DFT results

BaMg6AgAu3 (space group Amm2, no. 38) by DFT (LDA) (remark: doubtful: it includes the strain energy of another functional's geometry) => ΔEf -0.5 eV per atom
BaB2VO6 (space group R-3), Zn on the B site, 1 out of 8 by r2SCAN+rVV10 => total spin magnetic moment of the cell 3 Bohr magnetons, maximum local spin moment 0.921 Bohr magnetons
Co20Al3B6 (space group Fm-3m, no. 225), point defect Se_B, 1 in 6 by r2SCAN+rVV10 (remark: doubtful) => total spin magnetic moment of the cell 23.77 Bohr magnetons
SnCoGe (space group F-43m, no. 216), point defect Pb_Ge, 1 in 8 by HISS => density of states within about 0.4 eV of the Fermi energy 0.356 states/eV per atom
CdHg2Te3 (space group F222) by DFT (PBEsol) => unit-cell edge length a 3.243 Å, unit-cell edge length b 8.093 Å, cell length c 24.41 Å, ρ 9.291 g/cm3, average nearest-neighbor distance ⟨dNN⟩ 2.954 Å, closest atom–atom distance 2.928 Å
PuRu (space group Pm-3m), (110) surface, 7.0 Å film by DFT (PBEsol) (remark: doubtful) => average nearest-neighbor distance ⟨dNN⟩ 2.744 Å, film thickness measured between the outermost atomic centers 4.932 Å, closest atom–atom distance 2.590 Å
V4NiGa (space group Cmmm), (100) surface, 7.8 Å film by hybrid DFT (HSE06) => theoretical VBM–CBM gap 0.0 eV
Li2ZrF6 (space group P-31m, no. 162), (10-11) facet, 9.5 Å film by DFT (PBEsol) => valence band maximum below the vacuum level 9.7 eV
In2Sb4TeSe7 (space group Pm, no. 6) by rev-vdW-DF2 => ΔEf -0.3 eV per atom
BiTeS (space group C2/m), (001) surface, 11.3 Å film by DFT (r2SCAN) => electron affinity 3.9 eV
In3TiGa5Sb9 (space group Cc, no. 9), far pair by PBE0 => theoretical largest spacing between adjacent energy levels near the Fermi level 1.633 eV, theoretical energy separation between the highest filled and lowest empty states 1.633 eV, total spin magnetic moment of the cell 2 Bohr magnetons, maximum local spin moment 0.976 Bohr magnetons
Al2C (space group P63/mmc, no. 194), (10-10) facet, 13.5 Å film by hybrid DFT (HSE06) (remark: doubtful) => theoretical VBM–CBM gap 0.3 eV
Ru2CuO6 (space group P42/mnm, no. 136), neutral point defect v_Cu, 36-atom cell, from the pure elements by r2SCAN+D3(BJ) => ΔEf 2.4 eV
D022 VAl3, point defect Pd_Al (site 1 of 2), 1 in 27 by WC => density of states within about 0.4 eV of the Fermi energy 0.460 states/eV per atom
VNiGa (space group P63/mmc, no. 194) by HSE03 => theoretical VBM–CBM gap 0.0 eV
arsenopyrite-type RhP2 (space group P21/c, no. 14), (100) facet, 5.3 Å film by hybrid DFT (HSE06) => theoretical VBM–CBM gap 0.0 eV; vs experimental value: bulk RhP2 (P21/c): optical gap = 1.0 eV (powder, 298 K, approximate, diffuse reflectance)
Ag2BiO3 (space group Pnn2), Au substituting for Ag (3-fold site), 1 in 8 by GW (G₀W₀@PBE) => theoretical energy separation between the highest filled and lowest empty states 1.183 eV
Pt4Ag (space group C2/m, no. 12), (001) facet, 12.0 Å film by EAM (force field) => surface energy σ 2.9 J m-2
SrSnO3 (space group Imma, no. 74), point defect Ag_Sn, 25% Ag by MS-PBEl => theoretical largest spacing between adjacent energy levels near the Fermi level 0.813 eV, theoretical energy separation between the highest filled and lowest empty states 0.000 eV; vs experimental value: undoped SrSnO3 (Pnma): band gap = 3.93 eV
Co3CuAl4 (space group P4/mmm) by hybrid DFT (HSE06) => density of states within about 0.2 eV of the Fermi energy 0.241 states/eV per atom
gray tin (Sn), point defect Be_Sn, 1 in 32 by SG4 => density of states within about 0.4 eV of the Fermi energy 0.285 states/eV per atom
MgYAl (space group P-62m), (10-10) surface, 19.0 Å film by r2SCAN+SOC => density of states within about 0.2 eV of the Fermi energy 0.545 states/eV per atom
Zr2MnZn (space group P4/mmm), neutral Zr-on-Zn antisite, 32-atom cell by DFT (r2SCAN) => mean radial shift ⟨Δr⟩ of the defect's first neighbours (negative if inward) 0.074 Å, largest displacement of a host atom 0.076 Å
La5Y3S8 (space group R-3m, no. 166), neutral point defect v_La (site 1 of 3), 32-atom cell, from the pure elements by r2SCAN+D3(BJ)-ATM+SOC (remark: doubtful: it includes the strain energy of another functional's geometry) => ΔEf 2.4 eV